Calculated properties

La<sub>4</sub>Co<sub>5</sub>Ru (space group No. 12), temperature: 1200 by PET-OMat, by classical dynamics => mean CLTE, 300 K to 1200 K (MD, universal potential) 15.1 10⁻⁶/K